Computed values

| formula | symmetry | system | method | remark | result |
|---|---|---|---|---|---|
| clean Re(0001) single-crystal surface | - | ordered monolayer of the thiol C6H6S (R-SH → RS* + ½ H2, R = phenyl) | optB88-vdW on rev-vdW-DF2 geometries | not checked against measurements; a small difference, which magnifies errors | ΔE_rxn per additional molecule for a coverage change from 4.36 to 5.08 nm⁻² (exothermic if negative) -2.1 eV |
| (110) surface of CuI | - | reaction Cu(PMe3)* + I* → Cu vacancy + CuI(PMe3)(g) at a top Cu atom (originally bonded to 3 I), 1.52 nm² cell | rev-vdW-DF2//r2SCAN+rVV10 | not checked against measurements; includes a rearrangement of the surface; the vacancy's form may be peculiar to r2SCAN+rVV10 | ΔE_des of the etch product 2.21 eV |
| La-doped HfO2/SiO2 on Si(001) | - | O atom (bonded to 2 Si at 1.64 to 1.65 Å with an angle of 144°; 2.0 Å from the defect's centre; 0.1 Å into the Si from the Si/SiO2 interface at the channel's upper face) at a Si dangling bond (backed by two Si and one O) with added F (charge 0; 0.1 Å into the amorphous SiO2 from the Si/SiO2 interface at the channel's upper face) in a stack | PBEsol ΔSCF on HSE06 geometries | atoms' shifts narrowly missed their lab check; one small model of the interface | EB(O 1s, with defect) − EB(O 1s, same atom without defect) 0.15 eV; contribution of initial-state effects to the oxygen 1s XPS shift compared with the same atom without the defect 0.14 eV; core-hole screening contribution to the O 1s shift with respect to the same atom in the absence of the defect 0.01 eV |
| clean TiN(100) surface | - | one impact of a neutral 50 eV Ar atom, incident along the normal, aimed at a point 0.1 Å from the highest atom, which is N, on a line that passes 0.10 Å from N at the top and 0.10 Å from Ti 2.2 Å below the top, slab at 0 K, at the moment of the greatest force on the projectile | PBEsol on r2SCAN geometries | not checked against measurements; one trajectory, not a mean | potential energy U, with U = 0 for the slab at rest and the projectile infinitely far away 18.99 eV |
| aqueous conversion of [Ti(C2O4)2(OH)(H2O)]⁻ (octahedral, singlet, ligand bound by 4 carboxyl O) to [Ti(C2HO4)(C2O4)(OH)2]⁻ (octahedral, singlet, ligand bound by 4 carboxyl O, protonated at carboxyl O) | - | balanced by liquid water; ligand, in any protonation state: oxalate | ωB97M-V/SMD//B3LYP-D4 with 12 explicit outer waters and a learned potential's vibrations | not checked against measurements; unsure by about 10 kJ/mol | ΔG° at 25 °C 24.0 kJ mol⁻¹ |
| Si2 Ta1 | #180 | interstitial boron diffusion, in the slowest direction, along [001] | PBEsol + harmonic transition-state theory on rescaled r2SCAN geometries and vibrations | not checked against measurements; most of the impurity would be trapped at vacancies, so a measured diffusivity would be lower | log10 of the diffusion coefficient in m²/s at 100 °C -34.6; log10 of the diffusion coefficient in m²/s at 400 °C -21.8; log10 of the diffusion coefficient in m²/s at 800 °C -15.9; apparent activation energy of the diffusion coefficient at 400 °C 2.13 eV; log₁₀[D₀/(m² s⁻¹)] at 400 °C -5.8 |
| amorphous In-Ga-Zn oxide (In:Ga:Zn = 3:1:1) | - | O atom (neighbours Ga at 1.97 Å (which has 5 O), In at 2.13 Å (6 O), In at 2.13 Å (6 O), In at 2.60 Å (5 O); 2.71 Å from the defect) at an O vacancy holding two H (charge 0; as two H on metals; the missing O was bonded to 4 In; nearest metals In at 2.1 Å, In at 2.2 Å, In at 2.4 Å, In at 2.6 Å and In at 3.8 Å) | HSE06 on r2SCAN geometries | such values missed their lab check; a learned potential made the glass; the structure isn't a minimum in HSE06 | oxygen-17 quadrupolar coupling C_Q 2.98 MHz; η (EFG) 0.60 |
| amorphous In-Ga-Zn oxide (In:Ga:Zn = 1:4:1) | - | O atom (bonded to 1 In and 2 Ga; 2.44 Å from the defect) at interstitial H (charge -1; as a hydroxyl; nearest metals Ga at 2.3 Å, Ga at 2.5 Å, Ga at 2.5 Å, Ga at 2.6 Å and Ga at 2.7 Å) | HSE06 on r2SCAN geometries | such values missed their lab check; a learned potential made the glass; it may ionize in a larger cell; metals trap two of the electrons, and in HSE06 such forms are almost never as stable as charge +1 | oxygen-17 quadrupolar coupling C_Q 5.23 MHz |
| amorphous indium gallium zinc oxide with an atomic ratio of In:Ga:Zn = 3:1:2 | - | Ga atom (bonded to 4 O; 3.54 Å from the defect) at an O vacancy holding two H (charge +2; as one H on metal and a hydroxyl; the missing O was bonded to 4 In; nearest metals In at 2.1 Å, In at 2.3 Å, In at 2.3 Å, In at 2.6 Å and Ga at 3.5 Å) | HSE06 on r2SCAN geometries | such values missed their lab check; a learned potential made the glass | nuclear quadrupole coupling constant C_Q of ⁷¹Ga 24.8 MHz |
| layered hexagonal (held flat) AlN with Zn on 8.33% of the cation sites and Ti on 8.33% of the cation sites | - | clamped to the wurtzite phase's (0001) plane at -3% biaxial strain, one quasi-random Al40Zn4Ti4N48 cell | LDA | not checked against measurements | a-axis length 3.026 Å; c-axis lattice constant 4.595 Å |
| amorphous In-Ga oxide (In:Ga = 1:2) | - | Ga atom (bonded to 4 O; to 5 O without the defect; 2.44 Å from the defect) at an O vacancy holding one H (charge -1; as H on metal; the missing O was bonded to 1 In and 2 Ga; nearest metals Ga at 1.8 Å, In at 2.1 Å, Ga at 2.4 Å, In at 3.0 Å and Ga at 3.6 Å) | HSE06 on r2SCAN geometries | such values missed their lab check; a learned potential made the glass; it may ionize in a larger cell; metals trap two of the electrons, and in HSE06 such forms are almost never as stable as charge +1 | nuclear quadrupole coupling constant C_Q of ⁷¹Ga 21.8 MHz |
| near-interface V_Ga, fully strained (pseudomorphic) Al0.25Ga0.75N on GaN(0001) | - | 1.6 Å into the Al0.25Ga0.75N from interface 1, the Ga face, (0001), of GaN against Al0.25Ga0.75N, at a site bonded to 4 N | r²SCAN | one site in one model; shallow levels aren't counted; the defect moves or rebonds away from this site | preferred charge state in the p-type limit (Fermi level at the GaN VBM) 3 e; favored charge state under n-type-limit conditions, EF = EC of GaN -3 e |
| (001) surface of CuCl2 | - | reaction Cu* + 2 Cl* + 2 Hacnac(g) → Cu vacancy + Cu(acnac)2(g) + 2 HCl(g) (acnac = 4-iminopent-2-en-2-olate) at a top Cu atom (originally bonded to 4 Cl), 1.67 nm² cell | HSE06-D3(BJ)//r2SCAN+rVV10 | r2SCAN+rVV10 missed its lab check on which materials etch; a lower magnetic state may exist; its electronic state is in doubt | overall reaction energy per removed atom 3.25 eV |
| complex of SnClI with SiH2ClI formed when SnCl2 and SiH2I2 exchange ligands in the gas phase | - | singlet | ωB97X-D3(BJ) | - | ΔS with respect to the free reactants at 298 K and 1 bar -158.0 J/(mol K); Sn···I separation in the additional bonding contact between the reactants 3.13 Å; bond order (Mayer) of the additional Sn···I bonding interaction between the reactants 0.33; Hirshfeld fragment charge (first reactant) -0.07 e |
| the gas-phase ligand exchange ScCl3 + SiF4 → ScCl2F + SiClF3 | - | - | transition-state theory with Eckart tunneling on ωB97M-V//ωB97X-D3(BJ) | not checked against measurements; part of the path wasn't followed, so the barrier may be higher | common logarithm of the limiting high-pressure reaction probability per collision at 100 °C -5.5; common logarithm of the limiting high-pressure reaction probability per collision at 200 °C -5.3; common logarithm of the limiting high-pressure reaction probability per collision at 300 °C -5.2; common logarithm of the limiting high-pressure reaction probability per collision at 400 °C -5.1 |
| beta-Si3N4 | - | magnesium–hydrogen complex (Mg_Si–H_i), net spin 1 μB at charge 0 and 0 μB at charge -1, in a metastable form at charge 0 | HISS | this method missed its lab check | (0/−) acceptor level above the valence band 0.95 eV; (0/−) acceptor level below the conduction band 5.68 eV |